Simulation summary

At the vdW-DF-C09 level, TiCu [P3m1] shows a density of states within about 0.2 eV of the Fermi level of 1.087 states/eV per atom.
At the GGA-PBE level, Ru$_{3}$Ir [Pmm2] ((001) in-plane biaxial strain of +1.5%) shows a density of states within about 0.2 eV of the Fermi level of 0.889 states/eV per atom, an energy relative to the unstrained cell of 12.56 meV/atom and a mean in-plane stress, positive in tension of 9.523 GPa.
At the r²SCAN level, MnFePtNi5 [Immm] (+2% uniaxial strain along [001]) shows a density of states within about 0.2 eV of the Fermi level of 0.461 states/eV per atom, a spin polarisation near the Fermi level of -35.96 % and a largest spin moment on one atom of 3.586 μB.
At the PBE+D3(BJ) level, HfSnS$_{3}$Se [Cm] ((001) in-plane biaxial strain of +1%) (remark: doubtful) shows a density of states within about 0.2 eV of the Fermi level of 0.095 states/eV per atom.
According to r²SCAN, ZnAl2SiO6 [P4/mmm] has a density of states within about 0.2 eV of the Fermi level of 0.114 states/eV per atom.
At the r²SCAN level, bcc Pd shows a density of states within about 0.2 eV of the Fermi level of 1.233 states/eV per atom, a mean Fermi velocity of 4.923 10⁵ m/s and an energy relative to the hcp structure of 1.52 meV/atom.
At the PBE+D3(BJ) level, TaReS2Se2 [P3m1] shows a density of states within about 0.2 eV of the Fermi level of 0.762 states/eV per atom.
According to SCAN, Ti$_{2}$NbC$_{2}$N [I4mm] (cell parameters taken from Ti$_{2}$VC$_{2}$N) has a density of states within about 0.2 eV of the Fermi level of 0.298 states/eV per atom.